First-principles data

[PBE0] VSr3PO8 in R3m, no. 160, at 2.5 GPa: lowest optical phonon at the zone centre (negative if imaginary) = -63.80 cm⁻¹
[DFT (r2SCAN)] calcium tungstate (CaWO4) in I4_1/a, no. 88, -3% uniaxial strain along [001]: lowest optical phonon at the zone centre (negative if imaginary) = 91.26 cm⁻¹
[PET-OMat-S (machine-learned potential)] CaMgGe2P4 in I-4, no. 82: lowest optical phonon at the zone centre (negative if imaginary) = 90.54 cm⁻¹
[DFT (r2SCAN)] ordered Hg0.25Mg0.75S0.25Te0.75 in P3m1, no. 156: lowest optical phonon at the zone centre (negative if imaginary) = 22.14 cm⁻¹
[DFT (r2SCAN)] GeMoCSn in P-4m2, no. 115: lowest optical phonon at the zone centre (negative if imaginary) = 23.91 cm⁻¹
[Stillinger-Weber (force field)] Cd3ZnSe4 in R3m, at 4 GPa: lowest optical phonon at the zone centre (negative if imaginary) = 51.52 cm⁻¹
[vdW-DF-C09] AuRbF6 in R-3, no. 148: lowest optical phonon at the zone centre (negative if imaginary) = 93.12 cm⁻¹
[PET-OMAD-S (machine-learned potential)] VLiTe2 in P6_3/mmc, no. 194, +2% biaxial strain in the (0001) plane: lowest optical phonon at the zone centre (negative if imaginary) = 44.89 cm⁻¹
[DFT (r2SCAN)] IrRuMnNb in F-43m, no. 216, -0.5% biaxial strain in the (111) plane: lowest optical phonon at the zone centre (negative if imaginary) = 180.0 cm⁻¹
[PET-MAD-S 1.6 (machine-learned potential)] GaIn2NaI4 in P2/m, no. 10: lowest optical phonon at the zone centre (negative if imaginary) = 20.92 cm⁻¹
[hybrid DFT (HSE06)] ZnPdHf4 in Cmmm, no. 65: lowest optical phonon at the zone centre (negative if imaginary) = 54.24 cm⁻¹
[PBEsol+D3(BJ)] nitrogen (N) in C2/c, no. 15, at 6 GPa: lowest optical phonon at the zone centre (negative if imaginary) = 118.6 cm⁻¹
[DFT (r2SCAN)] InAlRaTe4 in I222, no. 23, +2.4% uniaxial strain along [100], other dimensions held: lowest optical phonon at the zone centre (negative if imaginary) = 26.53 cm⁻¹
[DFT (r2SCAN)] Al3GaN3P in Cm, no. 8, -3% biaxial strain in the (010) plane: lowest optical phonon at the zone centre (negative if imaginary) = 148.3 cm⁻¹
[rVV10] ZrSHCl in R3m, +2.4% uniaxial strain along [1-100], other dimensions held: lowest optical phonon at the zone centre (negative if imaginary) = 167.2 cm⁻¹
[DFT-PBEsol] Ga6Ca4O13 in I-43m, no. 217: lowest optical phonon at the zone centre (negative if imaginary) = 50.24 cm⁻¹, mean electronic relative permittivity = 3.102, long-wavelength refractive index (mean over directions) = 1.761, birefringence (extraordinary less ordinary index) = 0.000